Computed values

crystal	space group	method	result
C₂₈H₂₈N₂NiO₂S₄	P-1, no. 2	r²SCAN+rVV10	avg. Bader vol. (N) 11.9 Å3; avg. Bader vol. (H) 6.6 Å3; avg. Bader vol. (Ni) 10.2 Å3; avg. Bader vol. (C) 10.5 Å3; avg. Bader vol. (O) 13.0 Å3; avg. Bader vol. (S) 28.2 Å3
TiFe₄Sn	F-43m, no. 216	r²SCAN	avg. Bader vol. (Ti) 10.9 Å3; avg. Bader vol. (Fe) 13.2 Å3; avg. Bader vol. (Sn) 19.4 Å3
Y₂Pt₄ZnSn₃	P-4m2, no. 115	r²SCAN	avg. Bader vol. (Y) 16.8 Å3; avg. Bader vol. (Pt) 25.3 Å3; avg. Bader vol. (Zn) 14.1 Å3; avg. Bader vol. (Sn) 19.6 Å3
Ni₂SnSe₃	R-3m, no. 166	r²SCAN+rVV10	avg. Bader vol. (Ni) 11.4 Å3; avg. Bader vol. (Sn) 23.4 Å3; avg. Bader vol. (Se) 23.1 Å3
Pd₃GeSe	Pmc2₁, no. 26	r²SCAN	avg. Bader vol. (Pd) 17.4 Å3; avg. Bader vol. (Ge) 15.3 Å3; avg. Bader vol. (Se) 23.6 Å3
Sc₅CuIn₃	P6₃/mcm, no. 193	r²SCAN	avg. Bader vol. (Sc) 13.1 Å3; avg. Bader vol. (Cu) 23.4 Å3; avg. Bader vol. (In) 36.6 Å3
Cs₂AgNpI₆	P-3m1, no. 164	r²SCAN+U	avg. Bader vol. (Cs) 44.9 Å3; avg. Bader vol. (Ag) 20.8 Å3; avg. Bader vol. (Np) 22.7 Å3; avg. Bader vol. (I) 52.8 Å3
Ba₂PtSi₃	Fmmm, no. 69	r²SCAN	avg. Bader vol. (Ba) 27.0 Å3; avg. Bader vol. (Pt) 30.0 Å3; avg. Bader vol. (Si) 23.1 Å3